formula & symmetry & system & method & result & experiment \\
\hline
rhombohedral arsenic & - & - & DFT (LDA) & shear modulus 42 GPa; Young's modulus 103 GPa & Young's modulus = 75.8 GPa \\
tetragonal RbZnSb & P4/nmm & - & r²SCAN+rVV10 & magnetic moment 0.00 μB/atom & - \\
monoclinic Ba$_{3}$RhSe$_{5}$ & P2$_{1}$/m & - & DFT-r2SCAN & density 5.37 g/cm³; energy above competing phases 48 meV/atom; cohesive energy 4.40 eV/atom; states at Fermi level 0.26 per eV per atom & - \\
orthorhombic HoMnPS & Pnma & - & r²SCAN+rVV10 & formation energy -1.51 eV/atom & - \\
orthorhombic potassium stannate & Pnma & (010) facet & DFT-r2SCAN & surface energy 0.47 J/m2 & - \\
orthorhombic BeVS$_{3}$ & C222$_{1}$ & double counting: following, bands: pbesol, kelvin: 600 & PBEsol+DMFT at 600 K & magnetic ions' share of the states at the poorer edge of the gap by DMFT, taken as 0 if there is no gap or a wide band sets it 68 % & - \\
cubic ordered Cs$_{0.5}$Li$_{0.5}$Sn & Fd$\bar{3}$m & - & DFT-r2SCAN & density 4.07 g/cm³; energy above competing phases 22 meV/atom; cohesive energy 2.54 eV/atom & - \\
hexagonal Ba$_{6}$ScTaTc$_{4}$O$_{18}$ & P6$_{3}$mc & - & DFT-r2SCAN & magnetic moment 0.00 μB/atom & - \\
perovskite CaNbO$_{3}$ & - & (021) facet & DFT-PBEsol & surface energy 1.42 J/m2 & - \\
monoclinic SrSmCrRuO$_{6}$ & P2/c & - & DFT-r2SCAN & volume 11.7 Å³/atom & - \\
triclinic Ni$_{2}$MoO$_{5}$ & P$\bar{1}$ & - & r²SCAN+U & calculated band gap 0.00 eV & - \\
rhombohedral MgInGaO$_{4}$ & R3m & - & DFT-HSE06 & calculated least direct gap 3.91 eV & - \\
hexagonal ditungsten trinitride & P6$_{3}$/mcm & - & DFT-r2SCAN & calculated band gap 0.00 eV & - \\
triclinic Co$_{2}$MnSiO$_{6}$ & P$\bar{1}$ & - & r²SCAN+U & volume 10.7 Å³/atom & - \\
SrSn2 & R-3m & - & DFT-PBEsol & bulk modulus 38 GPa & - \\
NbInSn & P21/c & - & DFT-r2SCAN & volume 22.5 Å³/atom & - \\
tetragonal Hf$_{2}$GeO$_{6}$ & I4$_{1}$/a & - & DFT-r2SCAN & density 9.11 g/cm³; energy above competing phases 22 meV/atom; cohesive energy 6.87 eV/atom & - \\
trigonal CaMgMnP$_{2}$ & P3m1 & - & DFT-r2SCAN & gain of a spin spiral over the lowest collinear order 12.1 meV per magnetic atom; twist of the spin spiral 578 ° per nm; period of the spin spiral 6 Å; angle from collinear of the spiral's nearest spins that turn 60 ° & - \\
Mn2FeAl8 & Cmcm & - & DFT-r2SCAN & bulk modulus 103 GPa & - \\
tetragonal LiFeSe$_{2}$ & I$\bar{4}$2d & - & DFT-HSE06 & calculated least direct gap 2.30 eV & - \\
MgZnSi2As4 & I-4 & - & DFT-HSE06 & calculated least direct gap 1.82 eV; density 4.10 g/cm³ & - \\
rhombohedral Sb$_{4}$S$_{3}$ & R$\bar{3}$m & (11$\bar{2}$3) facet & r²SCAN+rVV10 & surface energy 0.49 J/m2 & - \\
orthorhombic AcCoNi$_{4}$ & Cmmm & - & DFT-PBEsol & magnetic moment 0.45 μB/atom & - \\
monoclinic Cs$_{5}$Li$_{3}$Al$_{6}$TiF$_{30}$ & Cm & - & DFT-r2SCAN & formation energy -3.65 eV/atom & - \\